DFT results

Crystal	System	Theory	Remark	Result
an SnS-type monolayer of PbSnSeTe (Sn and Se above, Pb and Te below)	relaxed from a polar start	PBEsol in Quantum ESPRESSO on VASP's geometries	not checked against measurements	in-plane 2D polarization 181 pC/m
monolayer SnSiSSe adopting the SnS structure, with Si and Se located above Sn and S	structural relaxation initialized in a polar state	r²SCAN+rVV10	not checked against measurements; the polarization's branch is taken from another method; another form is lower than the polar one	in-plane 2D polarization 500 pC/m; effective charge of a metal atom over its polar displacement 4.3 e